reaction Ru(C2H5)Cp(CO)2* + O* → Ru(CH3CH)Cp(CO)2* + OH* on Ru(10-15) by RPBE//rev-vdW-DF2 (remark: this method puts whole depositions too far uphill) => energy of reaction with all species adsorbed separately -0.08 eV
Al(CH2CHCH2)–N(CH3)2 bond cleavage in adsorbed Al(CH2CHCH2)(N(CH3)2), leaving Al(CH2CHCH2)* and N(CH3)2*, on the Al/Co-terminated (110) surface of CoAl by optB88-vdW//rev-vdW-DF2 (remark: this method puts whole depositions too far uphill) => energy of reaction with all species adsorbed separately 0.35 eV
SiHF3* dissociation to SiHF2* + F* at the (110) surface of molybdenum by optB88-vdW//rev-vdW-DF2 (remark: not checked against measurements) => energy of reaction with all species adsorbed separately -1.16 eV
fluorine-terminated bixbyite-type In2O3(111) with a F surface density of 3.4 nm⁻², ligand transfer F* + SOCl2 → Cl* + SOFCl, which hands Cl to a top In atom (originally bonded to 3 O and 3 F), 1.78 nm² slab cell by HSE06-D3(BJ)//r²SCAN+rVV10 (remark: not checked against measurements; the product has a lower form) => energy of reaction between the separated reactants and the separated products 0.85 eV, ΔE_des of the gaseous product 0.67 eV
bare Cu(111), reaction RuO4 → RuO3* + O* at a full inhibitor layer of hexafluoroacetylacetone (enol) (bound by Hhfac → C5HO2F6* + ½ H2; 2.7 per nm²), less one molecule per cell,, 1.48 nm² cell by optB88-vdW//r²SCAN+rVV10 (remark: not checked against measurements; the inhibitors move aside, over an unknown barrier) => ΔE, separated reactants → adsorbed products -2.28 eV
the reaction Al(CH3CH(CH2)CH3)2(Cp)* → Al(CH3CH(CH2)CH3)(Cp)* + CH3CH(CH2)CH3* on Al/Rh-terminated RhAl(110) by r²SCAN+rVV10//rev-vdW-DF2 (remark: this method puts whole depositions too far uphill) => energy of reaction with all species adsorbed separately -0.33 eV
H:Ge(001)-2×1 with one B atom paired with the first atom in its dimer, reaction H* + H* → H2(g) (recombinative desorption) at neighbouring atoms of two dimers in one row (Ge-H and Ge-H), no H bonded to B, surface unit cell of 2.56 nm² by HSE06-D3(BJ)//r²SCAN+rVV10 with a ωB97M-V cluster correction (remark: not checked against measurements) => net reaction energy to the desorbed, separated products 1.79 eV, reaction energy ΔE before by-product desorption, products adsorbed 1.73 eV, energy of desorption of the gaseous product 0.06 eV
reaction CH2C(O)O* + O* → CHC(O)O* + OH* on the Ir(211) surface by optB88-vdW//rev-vdW-DF2 (remark: not checked against measurements) => energy of reaction with all species adsorbed separately 0.25 eV
a-SiO2 (4.1 OH/nm²), reaction C4H10O3P* + H* → C4H10 + HO3P* at a full inhibitor layer of butylphosphonic acid (bound by BuPO3H2 + OH* → PC4H10O3* + H2O; 3.4 per nm²), in-plane cell area 1.45 nm² by optB88-vdW//r²SCAN+rVV10 (remark: r2SCAN+rVV10 missed its lab check on layers' densities and losses; one patch of a glass that a learned potential made; other bonds change too; the slab has a lower form) => energy of reaction to the adsorbed products 2.15 eV, ΔE_r (gaseous product desorbed) 2.86 eV, energy required to desorb the gaseous product 0.71 eV
amorphous Si3N4 with 4.3 F and 4.3 NH per nm², reaction F* + HfCl4 → Cl* + HfFCl3, 1.16 nm² cell by r²SCAN+rVV10 (remark: not checked against measurements; its edge-sharing tetrahedra may be unusually reactive; one patch of a glass that a learned potential made; the slab has a lower form) => ΔE, separated reactants → adsorbed products -0.62 eV, E(separated products) − E(separated reactants) 0.35 eV, energy required to desorb the gaseous product 0.97 eV
reaction MoCl* → Mo* + Cl* on Si-terminated tetragonal MoSi2(112) precovered with 7.3 Si per nm², slab cell with a surface area of 1.24 nm² by rev-vdW-DF2 (remark: this method puts whole depositions too far uphill; the surface itself rearranges; the layer rearranges into a higher form than its reference, and a lower one may exist; the layer rearranges into a lower form than its reference; the search may have missed a lower arrangement of the layer; the products may have a lower form, or attract) => energy of reaction with all species adsorbed separately 0.17 eV
the reaction SiClF2* → SiClF* + F* on Si-terminated PtSi(011) (axes b < a < c) by rev-vdW-DF2 (remark: not checked against measurements) => energy of reaction with all species adsorbed separately -0.20 eV
bare W(110), reaction Ru(dmpd)2 → C14H21Ru* + H* (by C-H scission; Ru(dmpd)2 = bis(2,4-dimethylpentadienyl)ruthenium), 1.13 nm² cell by rev-vdW-DF2//r²SCAN+rVV10 (remark: not checked against measurements) => reaction energy to the adsorbed products relative to the separated reactants (annealed surface) -5.15 eV
a-HfO2 (6.7 OH/nm²), reaction O-H* + HfCp(NMe2)3 → O-Hf(C5H5)(NMe2)2* + HNMe2 (HfCp(NMe2)3 = (cyclopentadienyl)tris(dimethylamido)hafnium) at a full inhibitor layer of 3-hexyne (bound by hexyne + H* → C6H11*; 2.5 per nm²), in-plane cell area 1.19 nm² by HSE06-D3(BJ)//r²SCAN+rVV10 (remark: not checked against measurements; a surface atom is drawn up, over an unknown barrier; one patch of a glass that a learned potential made) => ΔE, separated reactants → adsorbed products 0.71 eV, E(separated products) − E(separated reactants) 0.16 eV
the reaction cyclo[CCCH2CHCCHCHCH2]* + O* → cyclo[CCCH2CHCCCHCH2]* + OH* on Rh(211) by rev-vdW-DF2 (remark: not checked against measurements) => energy of reaction with all species adsorbed separately -0.44 eV
the reaction CH3CH* → CH2CH* + H* on N-terminated ε-TaN(10-11) by r²SCAN+rVV10//rev-vdW-DF2 (remark: not checked against measurements) => energy of reaction with all species adsorbed separately -0.83 eV
a-Al2O3 (7.2 OH/nm²), reaction O-[C4H12NSi]* + Ru(EtCp)2 → O-Ru(EtCp)* + [C4H12NSi]EtCp (Ru(EtCp)2 = bis(ethylcyclopentadienyl)ruthenium) at a full inhibitor layer of bis(dimethylamino)dimethylsilane (bound by SiMe2(NMe2)2 + H* → SiC4H12N* + C2H7N; 1.8 per nm²), less one molecule per cell,, in-plane cell area 1.11 nm² by r²SCAN+rVV10 (remark: not checked against measurements; one patch of a glass that a learned potential made; the slab has a lower form) => ΔE, separated reactants → adsorbed products 3.02 eV, E(separated products) − E(separated reactants) 3.89 eV
Si(110) surface with each topmost Si atom capped by one hydrogen atom, reaction Si-H* + SiH4 → Si-SiH3* + H2, in-plane cell area 1.25 nm² by ωB97M-V//r²SCAN+rVV10 (remark: not checked against measurements) => ΔE, separated reactants → adsorbed products -0.06 eV, E(separated products) − E(separated reactants) -0.01 eV, energy required to desorb the gaseous product 0.06 eV
CCCCC* dissociation into CCCC* and C* on the Ru/Si-terminated (110) surface of CsCl-type RuSi by rev-vdW-DF2 (remark: not checked against measurements; the surface itself rearranges) => energy of reaction with all species adsorbed separately 0.29 eV
SiICH3* → CH3* + SiI* on TiSi(210) (Si-term., b < c < a) by RPBE//rev-vdW-DF2 (remark: not checked against measurements) => energy of reaction with all species adsorbed separately 0.92 eV
formation of iPr-amd* and SiH3* from SiH3N(C(CH3)(NCH(CH3)2))(CH(CH3)2)* on the NiSi2(111) surface terminated by Si atoms, iPr-amd: N,N'-diisopropylacetamidinate by r²SCAN+rVV10//rev-vdW-DF2 (remark: not checked against measurements) => energy of reaction with all species adsorbed separately -1.32 eV
reaction Si2H6(a) → SiH3SiH2(a) + H(a) on RhSi(011) in the MnP structure with Si termination (axes b < a < c) by r²SCAN+rVV10//rev-vdW-DF2 (remark: not checked against measurements; an adsorbate has partly split) => energy of reaction with all species adsorbed separately -1.19 eV